Calculated properties

Task: estimate the r²SCAN molecular dynamics result for one impact of a neutral 75 eV Ar atom on clean W(110) surface (polar angle 0°, aim offset 0.1 Å from the middle of the largest open gap between the top atoms, incoming line 1.57 Å from W (top) and 1.73 Å from W (top), 0 K substrate) (remark: one trajectory, not a mean).
Answer: greatest depth of the Ar (below the host's highest atom, negative above it) 1.79 Å, closest approach of the projectile to any W atom 1.32 Å and greatest recoil energy of any of the slab's W atoms 26.19 eV

Task: estimate the r²SCAN molecular dynamics result for one impact of a neutral 25 eV Ar atom on GaN(0001), with three Cl for every four top Ga atoms (incident along the normal, aimed at a point 0.1 Å from the highest Ga atom, on a line that passes 1.78 Å from Cl 1.8 Å above the top and 1.85 Å from Cl 1.8 Å above the top, slab at 0 K) (remark: one trajectory, not a mean).
Answer: greatest depth of the Ar (below the host's highest atom, negative above it) -1.34 Å, closest approach of the projectile to any Cl atom 2.05 Å, closest approach of the projectile to any Ga atom 1.65 Å and closest approach of the projectile to any N atom 2.47 Å

Q: What does r²SCAN molecular dynamics give for one impact of a neutral 15 eV Ar atom on one-layer-thick 2D WS₂ (incident along the normal, aimed at a point 0.1 Å from the highest W atom, on a line that passes 1.77 Å from S at the top and 1.80 Å from S at the top, slab at 0 K) (remark: one trajectory, not a mean)?
A: The greatest depth of the Ar (below the host's highest atom, negative above it) is -0.68 Å, the closest approach of the projectile to any S atom is 2.16 Å, the closest approach of the projectile to any W atom is 2.29 Å, the greatest recoil energy of any of the slab's S atoms is 2.22 eV and the greatest recoil energy of any of the slab's W atoms is 1.56 eV.

Q: What does PBEsol molecular dynamics give for one impact of a neutral 25 eV Ar atom on fluorinated monoclinic HfO2(-111), with 18.3 F per nm², after adding 3.1 HF per nm² (incident along the normal, aimed at a point 0.1 Å from the highest Hf atom, on a line that passes 0.82 Å from F 1.7 Å above the top and 0.10 Å from Hf at the top, slab at 0 K) (remark: not checked against measurements; one trajectory, not a mean)?
A: The greatest depth of the Ar (below the host's highest atom, negative above it) is -1.58 Å and the greatest recoil energy of any of the slab's atoms is 12.21 eV.

Q: What does r²SCAN molecular dynamics give for one impact of a neutral 50 eV Ar atom on β-Si₃N₄(0001) with surface densities of 6.0 nm⁻² for NH₂ and 6.0 nm⁻² for NH (incident along the normal, on a line that passes 1.55 Å from H 0.1 Å above the top and 0.40 Å from H 0.8 Å below the top, slab at 0 K) (remark: one trajectory, not a mean)?
A: The greatest depth of the Ar (below the host's highest atom, negative above it) is 1.86 Å, the closest approach of the projectile to any H atom is 1.32 Å, the closest approach of the projectile to any N atom is 1.51 Å, the closest approach of the projectile to any Si atom is 1.93 Å, the greatest recoil energy of any of the slab's Si atoms is 4.58 eV and the greatest recoil energy of any of the slab's N atoms is 13.91 eV.